First-principles data

Within r2SCAN, monoclinic LaO6Pb2Ta in No. 12 is found to have a hole conductivity effective mass (directional harmonic mean) of 0.881 m_e.
LuHBrI in P-3m1 was studied in r2SCAN+D3(BJ), where its hole conductivity effective mass (directional harmonic mean) equals 0.953 m_e, its Voigt–Reuss–Hill shear modulus equals 17.58 GPa, its polycrystalline Young's modulus (Hill) equals 43.86 GPa, its c11 equals 99.42 GPa and its c12 equals 26.14 GPa.